First-principles data

At the r2SCAN on r2SCAN+rVV10 geometries level, a C atom (in C2H6OSSb; bonded to 3 H and C) of the adsorbed product of the step O-Sb(OEt)2* + H2S → O-Sb(OEt)(SH)* + EtOH (earlier: Sb(OEt)3 binds at O-H and loses OEt as EtOH) on OH-terminated α-cristobalite SiO2(101) bearing 4.9 single Si–OH groups per square nanometer (coverage 0.61 per nm²) (remark: the product may have lower forms; less sure, as electrons probably drifted into a level that the hole pulls down) shows a final-state Bader charge of C, including the core-hole charge of -1.08 e and a number of electrons gained by the adsorbate on core-hole formation from Bader analysis, which overestimates the charge transfer of 0.06.
At the r2SCAN on r2SCAN+rVV10 geometries level, a C atom (in C2H3O2; bonded to 3 H and C) of reacted acetic acid (split into C2H3O2 (on C and Si) and H (on C)) on unterminated 4H-SiC(11-20) surface (coverage 0.93 per nm²) (remark: other products may be lower) shows a ground-state Bader charge of C of 0.05 e, a final-state Bader charge of C, including the core-hole charge of -1.10 e and a number of electrons gained by the adsorbate on core-hole formation from Bader analysis, which overestimates the charge transfer of 0.29.
According to r2SCAN on r2SCAN+rVV10 geometries, a C atom (bonded to 3 H and C) of intact adsorbed MeCHO on hydroxylated monoclinic ZrO2(-111), with 4.5 bridging OH per nm² (coverage 0.75 per nm²) (remark: a bond of the surface opens) has a ground-state Bader charge of C of 0.04 e, a final-state Bader charge of C, including the core-hole charge of -1.11 e and a number of electrons gained by the adsorbate on core-hole formation from Bader analysis, which overestimates the charge transfer of 0.19.
At the r2SCAN on r2SCAN+rVV10 geometries level, a C atom (bonded to O and 2 C) of intact adsorbed hexafluoroacetylacetone (enol) on hydroxylated hexagonal La2O3(0001) surface at a coverage of 10.0 OH nm⁻² (coverage 0.83 per nm²) (remark: one of several forms of this termination; the surface is metastable, as it has a lower form; a bond of the surface opens; a little less sure, as it converged slowly) shows a final-state Bader charge of C, including the core-hole charge of -0.44 e and a number of electrons gained by the adsorbate on core-hole formation from Bader analysis, which overestimates the charge transfer of 0.19.
At the r2SCAN on r2SCAN+rVV10 geometries level, a C atom (in CH3; bonded to 3 H, and to 3 Cu of the surface) of the adsorbed product of the step AlMe2(OiPr) → AlMe(OiPr)* + Me* on bare Cu(111) (coverage 1.14 per nm²) (remark: the product may have lower forms) shows a ground-state Bader charge of C of -0.36 e, a final-state Bader charge of C, including the core-hole charge of -1.22 e and a number of electrons gained by the adsorbate on core-hole formation from Bader analysis, which overestimates the charge transfer of 0.65.
According to r2SCAN on r2SCAN+rVV10 geometries, a C atom (in C4H10Al; bonded to 2 H, C and Al) of reacted AlEt3 (split into C4H10Al (on Hf and O) and C2H5 (on Hf)) on bare monoclinic HfO2(001) (coverage 0.95 per nm²) (remark: the surface is metastable, as it has a lower form; other products may be lower) has a ground-state Bader charge of C of -0.65 e, a final-state Bader charge of C, including the core-hole charge of -1.32 e and a number of electrons gained by the adsorbate on core-hole formation from Bader analysis, which overestimates the charge transfer of 0.16.
According to r2SCAN on r2SCAN+rVV10 geometries, a C atom (bonded to 3 H and C; one of 4 alike) of intact adsorbed Hf(NEtMe)4 on clean C54 TiSi2(001) surface (coverage 0.64 per nm²) (remark: the thin slab distorts; the surface is metastable, as it has a lower form) has a ground-state Bader charge of C of 0.04 e and a range of initial-state C 1s core-level shifts among like atoms (max − min) of 0.24 eV.
At the r2SCAN on r2SCAN+rVV10 geometries level, a C atom (bonded to 3 H and C; C-C 1.48 Å) of intact adsorbed acetylacetone (enol) on hydroxylated (001) face of anatase-phase TiO2 bearing 4.7 terminal OH groups per square nanometer (coverage 0.78 per nm²) (remark: the real surface's full reconstruction is left out) shows a ground-state Bader charge of C of 0.07 e, a final-state Bader charge of C, including the core-hole charge of -1.10 e and a number of electrons gained by the adsorbate on core-hole formation from Bader analysis, which overestimates the charge transfer of 0.08.
At the r2SCAN on r2SCAN+rVV10 geometries level, a C atom (bonded to 3 H and Al) of intact adsorbed AlMe2Cl on clean c-TaN(100) with a distorted structure (coverage 0.65 per nm²) (remark: the thin slab distorts; the surface is metastable, as it has a lower form) shows a ground-state Bader charge of C of -0.68 e.
At the r2SCAN on r2SCAN+rVV10 geometries level, a C atom (in C5HF6O2, which has no bond to the surface; bonded to H and 2 C) of reacted hexafluoroacetylacetone (enol) (split into C5HF6O2 (with no bond to the surface) and H (on N)) on GaN(0001) slab with a mixed top termination of 75% Ga–NH2 and 25% Ga–NH3 (coverage 0.95 per nm²) (remark: the slab has an unscreened polarization field; other products may be lower) shows a ground-state Bader charge of C of 0.06 e, a final-state Bader charge of C, including the core-hole charge of -1.22 e and a number of electrons gained by the adsorbate on core-hole formation from Bader analysis, which overestimates the charge transfer of 0.09.
According to r2SCAN on r2SCAN+rVV10 geometries, a C atom (bonded to O and Co, and to Ir of the surface; one of 3 alike) of intact adsorbed Co(CO)3(NO) on bare Ir(111) (coverage 0.98 per nm²) (remark: at best metastable, as a reacted form is lower) has a ground-state Bader charge of C of 0.88 e, a final-state Bader charge of C, including the core-hole charge of 0.20 e and a number of electrons gained by the adsorbate on core-hole formation from Bader analysis, which overestimates the charge transfer of 1.06.
According to r2SCAN on r2SCAN+rVV10 geometries, a C atom (in a molecule with no bond to the surface; bonded to 3 H and Si; one of 3 alike) of intact adsorbed SiMe3(NEt2) on hydroxyl-covered (0001) face of alpha-Al2O3 bearing 15.3 bridged OH groups per square nanometre (coverage 0.73 per nm²) has a ground-state Bader charge of C of -0.66 e, a final-state Bader charge of C, including the core-hole charge of -1.38 e, a number of electrons gained by the adsorbate on core-hole formation from Bader analysis, which overestimates the charge transfer of 0.06 and a range of initial-state C 1s core-level shifts among like atoms (max − min) of 0.24 eV.
According to r2SCAN on r2SCAN+rVV10 geometries, a C atom (bonded to 3 H and O; one of 3 alike) of intact adsorbed Si(nPr)(OMe)3 on pristine molybdenum (110) substrate (coverage 0.65 per nm²) (remark: at best metastable, as a reacted form is lower) has a ground-state Bader charge of C of 0.38 e, a final-state Bader charge of C, including the core-hole charge of -0.68 e, a number of electrons gained by the adsorbate on core-hole formation from Bader analysis, which overestimates the charge transfer of 0.54 and a range of initial-state C 1s core-level shifts among like atoms (max − min) of 0.05 eV.
According to r2SCAN on r2SCAN+rVV10 geometries, a C atom (bonded to 3 H and C; C-C 1.52 Å) of intact adsorbed ZnEt2 on Ru(0001)-(2×2) with 0.25 ML of O in hcp sites (coverage 0.57 per nm²) (remark: at best metastable, as a reacted form is lower) has a ground-state Bader charge of C of -0.01 e, a final-state Bader charge of C, including the core-hole charge of -1.08 e and a number of electrons gained by the adsorbate on core-hole formation from Bader analysis, which overestimates the charge transfer of 0.38.
At the r2SCAN on r2SCAN+rVV10 geometries level, a C atom (in C2H6GaO; bonded to 3 H and Ga) of the adsorbed product of the step O-GaMe2* + N2O → O-GaMe(OMe)* + N2 (earlier: GaMe3 binds at O-H and loses Me as CH4) on hydroxylated β-Ga2O3(010), with 5.8 terminal OH and 5.8 bridging OH per nm² (coverage 0.73 per nm²) (remark: the product may have lower forms) shows a ground-state Bader charge of C of -0.43 e, a final-state Bader charge of C, including the core-hole charge of -1.23 e and a number of electrons gained by the adsorbate on core-hole formation from Bader analysis, which overestimates the charge transfer of 0.19.
At the r2SCAN on r2SCAN+rVV10 geometries level, a C atom (in C9H21O3Ti; bonded to H, O and 2 C; C-O 1.42 Å, C-C 1.52 Å) of the adsorbed product of the step Ti(OiPr)4 → Ti(OiPr)3* + OiPr* on bare w-ZnO(10-10) (coverage 0.75 per nm²) (remark: the product may have lower forms) shows a ground-state Bader charge of C of 0.56 e, a final-state Bader charge of C, including the core-hole charge of -0.54 e and a number of electrons gained by the adsorbate on core-hole formation from Bader analysis, which overestimates the charge transfer of 0.21.
At the r2SCAN on r2SCAN+rVV10 geometries level, a C atom (in C9H17HfN2; bonded to 3 H and N; C-N 1.41 Å) of reacted HfCp(NMe2)3 (split into C9H17HfN2 (on O) and C2H6N (on Sn)) on bare r-SnO2(110) (rutile phase) (coverage 0.78 per nm²) (remark: other products may be lower) shows a ground-state Bader charge of C of 0.43 e, a final-state Bader charge of C, including the core-hole charge of -0.68 e and a number of electrons gained by the adsorbate on core-hole formation from Bader analysis, which overestimates the charge transfer of 0.21.
At the r2SCAN on r2SCAN+rVV10 geometries level, a C atom (in C2H6N; bonded to 3 H and N; one of 2 alike) of the adsorbed product of the step SiMe3* → SiMe2* + Me* (earlier: SiMe3(NMe2) dissociates at its bond to NMe2) on pristine rhodium (111) substrate (coverage 1.01 per nm²) (remark: the product may have lower forms) shows a ground-state Bader charge of C of 0.32 e, a final-state Bader charge of C, including the core-hole charge of -0.77 e and a number of electrons gained by the adsorbate on core-hole formation from Bader analysis, which overestimates the charge transfer of 0.63.